compound; case; method; remark; atoms-in-molecules (AIM) charge on La at the saddle of the easiest diffusion jump [e]; V_Bader(La) at the lowest-barrier saddle point [Å3]; μ(La) at the saddle point, lowest-barrier hop [μB]; distance between La and the closest neighboring atom at the saddle point of the lowest-barrier jump [angstrom]
an extra La atom in amorphous Ta2N; relaxed from the largest voids, mean over sites; r2SCAN; a learned potential made the glass; 1.00; 19.5; 0.0; 2.44